Formula, Space group, Case, Method, Remark, Minimum stable charge state [e]
InAlP2, P-4m2, Ru on Al's site, DD-RSH-CAM, a charge may not be stable, -2
anosovite-type Ta₃N₅, -, "Ag at the Ta position (Ag_Ta), occupying 8f with 6 N neighbours at an average 2.09 Å", HSE06, a further charge may be stable, -4